Crystal	Symmetry	System	Theory	Remark	Result
Hf2TiCN2	I4mm	-	DFT (PBEsol)	-	density of states within about 0.4 eV of the Fermi level 0.297 states/eV per atom
Co4Cu5Si3	P-43m	-	rev-vdW-DF2	-	density of states within about 0.4 eV of the Fermi level 0.787 states/eV per atom
SnGe6Si	P3m1	gallium replacing tin, 1 of 4 replaced	r2SCAN meta-GGA	doubtful	density of states within about 0.4 eV of the Fermi level 0.073 states/eV per atom
(10-10) hexagonal close-packed Al surface	-	12.4 Å thick film	MS2	-	density of states within about 0.4 eV of the Fermi level 0.470 states/eV per atom
IrCoCuAl3	P4mm	-	WC	-	density of states within about 0.4 eV of the Fermi level 0.302 states/eV per atom; spin polarisation near the Fermi level 1.52 %; largest spin moment on one atom 0.370 μB
La4InSnGe4	P4/m	neutral Sn-on-Ge antisite, 30-atom cell	optB88-vdW	-	density of states within about 0.4 eV of the Fermi level 0.440 states/eV per atom
ZrPdTe4	C2/m	-	WC	-	density of states within about 0.4 eV of the Fermi level 0.529 states/eV per atom
W4NbMoC6	Cm	-	r2SCAN meta-GGA	-	density of states within about 0.4 eV of the Fermi level 0.272 states/eV per atom; energy of mixing from W2MoC3 and W2NbC3 in the Cm structure -0.705 meV/atom
Pt5S2Se8	P-3m1	neutral Se interstitial, 45-atom cell	PBE+D3(BJ)	-	density of states within about 0.4 eV of the Fermi level 0.238 states/eV per atom
AuCuAl4	I422	neutral Cu-on-Au antisite, 24-atom cell	DFT (PBEsol)	-	density of states within about 0.4 eV of the Fermi level 0.340 states/eV per atom
Ru2CoCuAl8	P4/mmm	neutral copper-on-aluminum antisite, 24-site supercell	r2SCAN meta-GGA	-	density of states within about 0.4 eV of the Fermi level 0.320 states/eV per atom
Pt3Zn3Al2	Pm	silicon replacing aluminum (12-fold site), 1 of 8 replaced	DFT-LDA	-	density of states within about 0.4 eV of the Fermi level 0.284 states/eV per atom
ScTaN2	P6_3/mmc	neutral scandium vacancy, 32-site supercell	DFT (PBE)	-	density of states within about 0.4 eV of the Fermi level 0.233 states/eV per atom
WGeSi	I4mm	-	DFT (PBE)	-	density of states within about 0.4 eV of the Fermi level 0.191 states/eV per atom
Zr6CN5	P-3m1	sulfur replacing nitrogen (site 2 of 3), dopant: S, 5%	DFT (PBEsol)	-	density of states within about 0.4 eV of the Fermi level 0.307 states/eV per atom
Mo6GaSb	Pm-3	neutral molybdenum-on-gallium antisite, 32-site supercell	PW91	-	density of states within about 0.4 eV of the Fermi level 0.650 states/eV per atom
A15 Mo3Al	-	gallium replacing aluminum, 1 of 8 replaced	DFT (PBE)	-	density of states within about 0.4 eV of the Fermi level 0.456 states/eV per atom
Sc3Ta3Ga2N2	Amm2	-	RPBE	-	density of states within about 0.4 eV of the Fermi level 0.483 states/eV per atom
WNbS2Se2	P3m1	nitrogen replacing selenium (next to 3 Nb), 1 of 8 replaced	optB88-vdW	-	density of states within about 0.4 eV of the Fermi level 0.376 states/eV per atom
Li2AgIn	F-43m	neutral lithium-on-indium antisite, 32-site supercell	r2SCAN meta-GGA	-	density of states within about 0.4 eV of the Fermi level 0.303 states/eV per atom
V2WMoS8	Pmm2	-	optB88-vdW	doubtful	density of states within about 0.4 eV of the Fermi level 0.476 states/eV per atom
ScZr	P3m1	neutral zirconium vacancy (site 5 of 5), 40-site supercell	DFT-LDA	-	density of states within about 0.4 eV of the Fermi level 1.472 states/eV per atom
Y2InCu	P4/mmm	neutral copper vacancy, 32-site supercell	r2SCAN meta-GGA	-	density of states within about 0.4 eV of the Fermi level 0.747 states/eV per atom
Sr4PdPb	Pmn21	-	DFT (PBE)	-	density of states within about 0.4 eV of the Fermi level 0.597 states/eV per atom
TaWTe4	P-6m2	antimony replacing tellurium (next to 3 Ta), dopant: Sb, 6.25%	rev-vdW-DF2	-	density of states within about 0.4 eV of the Fermi level 0.461 states/eV per atom
Zr2W2C3	R3m	V substituting for W (site 1 of 2), 1 in 8	r2SCAN meta-GGA	-	density of states within about 0.4 eV of the Fermi level 0.369 states/eV per atom
Si3C	R-3m	neutral silicon vacancy (next to 1 C), 32-site supercell	r2SCAN meta-GGA	-	density of states within about 0.4 eV of the Fermi level 0.160 states/eV per atom
MnP-type PdSi	Pnma	-	DFT (PBEsol)	-	density of states within about 0.4 eV of the Fermi level 0.259 states/eV per atom
SnGe4	Imm2	-	DFT (PBE)	-	density of states within about 0.4 eV of the Fermi level 0.075 states/eV per atom
Ti3InO6	R3	-	RPBE	-	density of states within about 0.4 eV of the Fermi level 0.544 states/eV per atom; spin polarisation near the Fermi level 75.52 %; largest spin moment on one atom 0.954 μB
WRuSi	P31m	neutral tungsten-on-silicon antisite (3-fold site), 27-site supercell	DFT (PBEsol)	doubtful: the average over energy may be far from the value at the Fermi level itself, and can even change the other way	density of states within about 0.4 eV of the Fermi level 0.785 states/eV per atom
Ba2Mg3HfZrCo2	Pm	-	r2SCAN meta-GGA	-	density of states within about 0.4 eV of the Fermi level 0.785 states/eV per atom